* rock-salt SrO (Fm-3m): LDA (remark: this method missed its lab check) calculated band gap 3.11 eV [measured: band gap 5.8 eV]